Calculated properties

crystal  symmetry  case  functional  remark  result  experimental value
orthorhombic Cd₂Cl₇Na₃  Cmc2₁, no. 36  -  Boltzmann equation in r2SCAN  -  mean width of the phonons, as a share of their frequency, at 300 K by the Boltzmann equation in r2SCAN 12.43 %  -
tetragonal AlGaSb₂  P4̄m2, no. 115  -  r2SCAN+rVV10  -  density 4.90 g/cm³; energy above competing phases 3 meV/atom; cohesive energy 3.30 eV/atom  -
hetaerolite (zinc manganite)  -  -  r2SCAN+U with the gap of HSE06, with independent particles  -  film's extinction coefficient k at 193 nm 1.00; film's refractive index n at 193 nm 2.46  -
Zn2GeSiAs4  I-4  carriers: electrons  PBEsol, with HSE06's band energies  -  electron mobility from full matrix elements, along the best axis 1900 cm²/(V s); electron mobility in the basal plane, where the crystal is tetragonal, trigonal or hexagonal 1700 cm²/(V s); electron mobility along c, where the crystal is tetragonal, trigonal or hexagonal 1900 cm²/(V s); weighted electron mobility, the mobility times the density-of-states mass to the power 3/2 330 cm²/(V s); momentum relaxation time of electrons 210 fs; size of the Seebeck coefficient with 10¹⁸ electrons per cm³, by that model 300 μV/K  -
tetragonal AsIrLa  I4₁md, no. 109  -  PBEsol  -  formation energy -1.01 eV per atom  -
hexagonal C₃GaV₄  P6₃/mmc, no. 194  -  r2SCAN  -  formation energy -0.60 eV per atom  -
NbCuSi  P4/nmm  (111) surface  r2SCAN  -  work function 4.80 eV  -
trigonal HfN₂Zn  P3m1, no. 156  -  r2SCAN  -  magnetic moment 0.00 μB per atom  -
LuZn3N3  P63/mmc  -  HSE06  without LO-TO splitting  highest zone-center phonon 621 cm⁻¹  -
orthorhombic MoN₂Ti  Pmmn, no. 59  -  r2SCANh  -  density 7.46 g/cm³; energy above competing phases 35 meV/atom  -
tetragonal N₃Sc₂Ti  I4/mmm, no. 139  -  r2SCAN, from the optical spectrum  -  plasma energy of the free electrons 4.99 eV  -
chalcopyrite silver gallium selenide  I4̄2d, no. 122  temperature: 300  HSE06  -  lattice thermal conductivity along c at 300 K by the Boltzmann equation in HSE06 1.16 W/(m K)  thermal conductivity 1 W/(m K) (single crystal, along c)